DFT results

- LaAuOSe (#67), (0 2 3)-oriented surface, Se-terminated, with La beneath: r2SCAN meta-GGA direction-averaged surface stress (tensile positive) -0.3 N/m
- Sc-Zn compound ScZn₂ (#194), (10-11)-oriented surface, terminated by half a layer of Zn, with ScZn beneath: r2SCAN meta-GGA direction-averaged surface stress (tensile positive) 1.1 N/m